Computed values

LaIrSn (space group P-62m), (10-10) surface, 12.9 Å film | r²SCAN | surface energy γ: 1.14 J/m²